dissociation of adsorbed SiHCl3 into adsorbed SiHCl2 and Cl on Mo(321) by harmonic transition-state theory on optB88-vdW//rev-vdW-DF2 (remark: the same calculation in rev-vdW-DF2 missed its lab check on barriers; it probably has a faster way to split; the saddle is mainly another motion than the bond's breaking; further bonds break past the saddle) => lg(k_fwd/s⁻¹) at 200 °C 10.3, lg(k_fwd/s⁻¹) at 300 °C 10.7, lg(k_fwd/s⁻¹) at 400 °C 10.9, log₁₀(k_−1/s⁻¹), reverse step, per site with θ = 1 for each reacting adsorbate, T = 300 °C -18.9, log10 of the reaction probability per incident gas molecule at 300 °C 0.0
CH2CC(a) → CHCC(a) + H(a) step on the C49-TiSi2(021) slab terminated by Si (bulk cell with a < c < b) by harmonic transition-state theory on r2SCAN+rVV10//rev-vdW-DF2 (remark: the same calculation in rev-vdW-DF2 missed its lab check on barriers) => lg(k_fwd/s⁻¹) at 200 °C 4.3, lg(k_fwd/s⁻¹) at 300 °C 5.8, lg(k_fwd/s⁻¹) at 400 °C 6.8, log₁₀(k_−1/s⁻¹), reverse step, per site with θ = 1 for each reacting adsorbate, T = 300 °C 3.0
reaction Rh(MeCp)(chd)* → Rh(cyclo[C(CH2)CHCHCHCH])(chd)* + H* on Rh(111), chd: 1,3-cyclohexadiene by harmonic transition-state theory on rev-vdW-DF2 (remark: this method missed its lab check on barriers) => lg(k_fwd/s⁻¹) at 200 °C 10.3, lg(k_fwd/s⁻¹) at 300 °C 10.7, lg(k_fwd/s⁻¹) at 400 °C 11.1, log₁₀(k_−1/s⁻¹), reverse step, per site with θ = 1 for each reacting adsorbate, T = 300 °C -8.1, log10 of the reaction probability per incident gas molecule at 300 °C 0.0
dissociation of adsorbed SiH3Br into SiH2Br* and H* on Si-terminated t-MoSi2(112) (tetragonal) by harmonic transition-state theory on optB88-vdW//rev-vdW-DF2 (remark: the same calculation in rev-vdW-DF2 missed its lab check on barriers) => lg(k_fwd/s⁻¹) at 200 °C 6.4, lg(k_fwd/s⁻¹) at 300 °C 7.3, lg(k_fwd/s⁻¹) at 400 °C 7.9, log₁₀(k_−1/s⁻¹), reverse step, per site with θ = 1 for each reacting adsorbate, T = 300 °C -1.6, log10 of the reaction probability per incident gas molecule at 300 °C -4.4
the reaction chd* → cyclo[CH2CHCHCHCHCH]* + H* on Ru(0001), chd: 1,3-cyclohexadiene by harmonic transition-state theory on optB88-vdW//rev-vdW-DF2 (remark: the same calculation in rev-vdW-DF2 missed its lab check on barriers) => lg(k_fwd/s⁻¹) at 200 °C 13.0, lg(k_fwd/s⁻¹) at 300 °C 13.1, lg(k_fwd/s⁻¹) at 400 °C 13.1, log₁₀(k_−1/s⁻¹), reverse step, per site with θ = 1 for each reacting adsorbate, T = 300 °C 5.8, log10 of the reaction probability per incident gas molecule at 300 °C 0.0
reaction Co(iPr-dad)2* → Co(CH3CH(CH3)NCHCHNC(CH3)CH3)(iPr-dad)* + H* on Al/Co-terminated CoAl(110), iPr-dad: 1,4-diisopropyl-1,4-diazabutadiene by harmonic transition-state theory on RPBE//rev-vdW-DF2 (remark: the program warned about an electronic state; the reactant is unbound in this method, so this means little) => lg(k_fwd/s⁻¹) at 200 °C 9.9, lg(k_fwd/s⁻¹) at 300 °C 10.5, lg(k_fwd/s⁻¹) at 400 °C 10.9
the reaction SiF3CH3* → CH3* + SiF3* on Si-terminated tetragonal WSi2(112) by harmonic transition-state theory on r2SCAN+rVV10//rev-vdW-DF2 (remark: the same calculation in rev-vdW-DF2 missed its lab check on barriers) => lg(k_fwd/s⁻¹) at 200 °C -4.6, lg(k_fwd/s⁻¹) at 300 °C -1.8, lg(k_fwd/s⁻¹) at 400 °C 0.2, log₁₀(k_−1/s⁻¹), reverse step, per site with θ = 1 for each reacting adsorbate, T = 300 °C -10.5, log10 of the reaction probability per incident gas molecule at 300 °C -14.7
elementary step *Al(CH3CH(CH2)CH3)2Br → *Al(CH3CH(CH2)CH3)Br + *CH3CH(CH2)CH3 over the Al–Sc-terminated Al3Sc (111) facet by harmonic transition-state theory on RPBE//rev-vdW-DF2 => lg(k_fwd/s⁻¹) at 200 °C 5.2, lg(k_fwd/s⁻¹) at 300 °C 6.4, lg(k_fwd/s⁻¹) at 400 °C 7.3, log₁₀(k_−1/s⁻¹), reverse step, per site with θ = 1 for each reacting adsorbate, T = 300 °C 5.7, log10 of the reaction probability per incident gas molecule at 300 °C -10.2
the reaction cyclo[CH(SiCl2)CHCHCHCH]* → (Cp)* + SiCl2* on Ni/Si-terminated NiSi(010) (axes b < a < c) by harmonic transition-state theory on rev-vdW-DF2 (remark: this method missed its lab check on barriers) => lg(k_fwd/s⁻¹) at 200 °C 3.1, lg(k_fwd/s⁻¹) at 300 °C 4.8, lg(k_fwd/s⁻¹) at 400 °C 6.0, log₁₀(k_−1/s⁻¹), reverse step, per site with θ = 1 for each reacting adsorbate, T = 300 °C 3.4
dissociation of adsorbed HCO into adsorbed CO and H on Ir(211) by harmonic transition-state theory on r2SCAN+rVV10//rev-vdW-DF2 (remark: the same calculation in rev-vdW-DF2 missed its lab check on barriers; the saddle is mainly another motion than the bond's breaking) => lg(k_fwd/s⁻¹) at 200 °C 8.3, lg(k_fwd/s⁻¹) at 300 °C 9.3, lg(k_fwd/s⁻¹) at 400 °C 10.0, log₁₀(k_−1/s⁻¹), reverse step, per site with θ = 1 for each reacting adsorbate, T = 300 °C -3.5
H loss from CH3C(CH3)N* to give CH3C(CH2)N* and H* on the N-terminated (10-11) facet of epsilon-TaN by harmonic transition-state theory on rev-vdW-DF2 (remark: this method missed its lab check on barriers) => lg(k_fwd/s⁻¹) at 200 °C 6.8, lg(k_fwd/s⁻¹) at 300 °C 7.9, lg(k_fwd/s⁻¹) at 400 °C 8.6, log₁₀(k_−1/s⁻¹), reverse step, per site with θ = 1 for each reacting adsorbate, T = 300 °C -1.9
RuH2(PF3)2* → RuH2(PF3)* + PF3* on Al/RuAl(100) (Al-terminated substrate, 7.4 added Al/nm²), lateral cell area: 1.07 nm² by harmonic transition-state theory on rev-vdW-DF2 (remark: this method missed its lab check on clean surfaces' barriers) => lg(k_fwd/s⁻¹) at 200 °C 2.0, lg(k_fwd/s⁻¹) at 300 °C 4.0, lg(k_fwd/s⁻¹) at 400 °C 5.4, log₁₀(k_−1/s⁻¹), reverse step, per site with θ = 1 for each reacting adsorbate, T = 300 °C 4.6